Task: estimate the PBEsol+U result for C substituting for O in ceria (CeO$_{2}$) (1 of 32 replaced).
Answer: cell spin magnetic moment 1.999 μB and maximum atom-resolved spin moment 0.674 μB

Q: What does r2SCAN meta-GGA give for Ge substituting for Al (next to 4 P) in Al$_{6}$P$_{5}$As [C222, No. 21] (doped with 2.78% germanium)?
A: The lattice parameter a is 5.517 Å, the b-axis lattice constant is 16.55 Å, the cell length c is 5.499 Å, the average nearest-neighbor distance at the 4-coordinate dopant site is 2.392 Å and the volumetric strain based on volume per atom is -0.024 %.

Q: What does SCAN+rVV10 give for Ta$_{2}$CrS$_{6}$ [P$\bar{3}$1m, No. 162]?
A: The V/N is 19.5 Å³/atom.

Task: estimate the r2SCAN+D3(BJ) result for a sheet of ZrTiSe$_{2}$Te$_{2}$.
Answer: electron work function 5.13 eV

Q: What does vdW-DF-cx give for Na$_{2}$LiScCl$_{6}$ [R3, No. 146]?
A: The calculated widest gap in the density of states around E$_{F}$ is 3.980 eV and the calculated HOMO-LUMO gap is 3.980 eV.

Q: What does DFT (PBEsol) give for a (010) slab of Ba$_{2}$SrSn$_{2}$Sb$_{4}$ [C2/m, No. 12] (8.0 Å thick film)?
A: The DOS near E$_{F}$ (about ±0.2 eV) is 0.274 states/eV per atom.

Task: estimate the SevenNet-0 (machine-learned potential) result for a (010) slab of LaCoAl [C2/m, No. 12] (6.6 Å thick film).
Answer: E$_{surf}$ 1.28 J/m2

Q: What does rVV10 give for a sheet of P$_{2}$S$_{3}$ [Pmn2$_{1}$, No. 31] (layer count 1) (remark: doubtful)?
A: The hole effective mass (harmonic mean over directions) is 1.686 m_e.

Q: What does HSE06 hybrid DFT give for a (100) slab of BeCN$_{2}$ [I$\bar{4}$m2, No. 119] (5.9 Å thick film)?
A: The calculated band gap is 5.55 eV.

Q: What does r2SCAN+D3(BJ) give for a (100) slab of MgAg$_{2}$Cu [I4/mmm, No. 139] (4.0 Å thick film)?
A: The calculated band gap is 0.00 eV.

Q: What does r2SCAN meta-GGA give for Hf$_{2}$Cu$_{2}$SnSiAsP [I2$_{1}$2$_{1}$2$_{1}$, No. 24]?
A: The D$_{calc}$ is 9.271 g/cm^3, the ⟨d$_{NN}$⟩ is 2.576 Å, the lattice parameter a is 5.254 Å, the b-axis lattice constant is 5.260 Å, the cell length c is 19.10 Å and the mean interatomic distance between arsenic and its 8 nearest neighbouring atoms is 2.638 Å.

Task: estimate the PBEsol+D3(BJ) result for a (110) slab of SrCaAuN [Cmcm, No. 63] (10.8 Å thick film).
Answer: ionization potential 1.56 eV

Q: What does DFT (PBEsol) give for a (10$\bar{1}$0) slab of Y$_{2}$SnC [P6$_{3}$/mmc, No. 194] (12.4 Å thick film)?
A: The E$_{surf}$ is 1.44 J/m2.

Task: estimate the r2SCAN meta-GGA result for a (10-11) film of ZrB2 (about 13 Å thick, with Ta for the outermost Zr).
Answer: DOS near E$_{F}$ (about ±0.2 eV) 0.151 states/eV per atom

Task: estimate the DFT (PBEsol) result for As substituting for S (next to 3 Cd and 3 Pb) in Pb3CdS2Se2 [R3m] (1 in 8) (remark: doubtful).
Answer: cell spin magnetic moment 0.491 μB and maximum atom-resolved spin moment 0.072 μB

Task: estimate the r2SCAN meta-GGA result for Co$_{3}$Cu$_{4}$ [I4mm, No. 107].
Answer: ΔE$_{f}$ 0.09 eV/atom

Task: estimate the BEEF-vdW result for a (10$\bar{1}$1) slab of Y$_{4}$SeS$_{2}$ [R$\bar{3}$m, No. 166] (10.0 Å thick film).
Answer: electron work function 3.61 eV

Q: What does r2SCAN+SOC give for the (110) surface of MgPtIn [F-43m] (13.4 Å film)?
A: The DOS near E$_{F}$ (about ±0.2 eV) is 0.489 states/eV per atom.

Task: estimate the HSE06 hybrid DFT result for a (010) slab of HgZn$_{4}$S$_{2}$Te$_{3}$ [Cm, No. 8] (6.2 Å thick film).
Answer: electron affinity 3.42 eV

Q: What does OFR2 give for Ti substituting for Nb in Nb$_{6}$MoRu [Pm$\bar{3}$, No. 200] (1 of 24 replaced)?
A: The DOS near E$_{F}$ (about ±0.4 eV) is 1.026 states/eV per atom.

Task: estimate the optPBE-vdW result for Sr3Ca5Ni2S12 [R32].
Answer: m$_{e}$* 0.51 m_e

Task: estimate the DFT-LDA result for Na$_{3}$LiMn$_{2}$Br$_{4}$Cl$_{4}$ [Pm, No. 6] (remark: doubtful: it includes the strain energy of another functional's geometry).
Answer: ΔE$_{f}$ -1.44 eV/atom

Task: estimate the r2SCAN+D3(BJ)-ATM result for Zr$_{4}$BN$_{2}$ [P2$_{1}$/m, No. 11] (remark: doubtful: the average over energy may be far from the value at the Fermi level itself, and can even change the other way).
Answer: DOS near E$_{F}$ (about ±0.4 eV) 0.396 states/eV per atom

Task: estimate the HSE06 hybrid DFT result for a (001) slab of Co$_{8}$Ga [I4/mmm, No. 139] (3.5 Å thick film).
Answer: calculated band gap 0.00 eV

Q: What does HSE06 hybrid DFT give for Sc3Pd2 [R-3]?
A: The DOS near E$_{F}$ (about ±0.4 eV) is 0.793 states/eV per atom.

Q: What does HSE06 hybrid DFT give for the (001) surface of Pt3Au2Cu4 [C2/m] (15.6 Å film) (remark: doubtful: it includes the strain energy of another functional's geometry)?
A: The E$_{surf}$ is 1.95 J/m2.

Task: estimate the SevenNet-l3i5 (machine-learned potential) result for Fe8Al3 [R-3m].
Answer: bulk modulus B 147 GPa

Task: estimate the EAM (force field) result for Co$_{2}$Ag$_{3}$Cu [P3m1, No. 156].
Answer: V/N 14.5 Å³/atom

Task: estimate the HSE06 hybrid DFT result for Sc substituting for Ti (site 1 of 2) in NbTi2Si3C6 [P3m1] (1 in 6).
Answer: DOS near E$_{F}$ (about ±0.4 eV) 0.118 states/eV per atom

Task: estimate the HSE06 hybrid DFT result for Pd substituting for Au in FeAuSb$_{4}$ [P2$_{1}$/c, No. 14] (1 of 4 replaced).
Answer: substitutional energy -0.89 eV

Q: What does r2SCAN meta-GGA give for a (001) slab of Lu$_{2}$TiO$_{5}$ [Cmcm, No. 63] (15.4 Å thick film)?
A: The E$_{surf}$ is 1.54 J/m2.

Task: estimate the r2SCAN meta-GGA result for MnFe$_{2}$Ga$_{3}$ [Cmmm, No. 65].
Answer: lattice parameter a 3.740 Å and cell length c 3.745 Å